Calculated properties

* rhombohedral TaB₂ in R-3m: r²SCAN Debye temperature from elastic constants 634.8 K [experimental value: TaB2 (P6/mmm): Debye temperature 452 K (calorimetric, low temperature, acoustic modes only convention, low-temperature heat capacity)]
* rhombohedral Li₂TlAsI₆ in R-3: optB88-vdW Debye temperature from elastic constants 123.5 K
* orthorhombic V₂Ag₃Au₅ in Amm2: GGA-PBEsol (remark: doubtful) Debye temperature from elastic constants 221.0 K
* tetragonal Na₂BaSrBi₂ in P-4m2: HISS Debye temperature from elastic constants 148.8 K
* orthorhombic TaSe₂F in Imma: GGA-PBEsol Debye temperature from elastic constants 278.7 K
* orthorhombic ordered InP₀.₇₅Sb₀.₂₅ in Amm2: SOGGA Debye temperature from elastic constants 254.8 K
* orthorhombic La₂AgMg in Amm2: GGA-PBEsol Debye temperature from elastic constants 174.7 K
* monoclinic Sc₂Se₃ in C2/m: PET-OMat-S (machine-learned potential) Debye temperature from elastic constants 300.9 K
* tetragonal In₂AlPSb₂ in I-4m2: GGA-PBEsol Debye temperature from elastic constants 247.4 K
* monoclinic K₂YBiS₄ in P2/m: HISS+SOC Debye temperature from elastic constants 296.8 K
* rhombohedral Sr₂AuAs in R-3m: MACE-MPA-0 (machine-learned potential) Debye temperature from elastic constants 156.0 K
* tetragonal ZnSc₂ZrN₄ in I-4: GGA-PBEsol Debye temperature from elastic constants 435.1 K
* orthorhombic YCoSn₂ in Cmcm: GGA-PBEsol Debye temperature from elastic constants 288.2 K
* tetragonal Cu₂AuIn in P4/mmm: r²SCAN Debye temperature from elastic constants 231.5 K
* rhombohedral ZnGa₄As₄S in R3m: GGA-PBEsol Debye temperature from elastic constants 336.2 K
* orthorhombic Al₄ZrSiO₁₀ in Amm2: rigid-ion Morse (force field) Debye temperature from elastic constants 637.4 K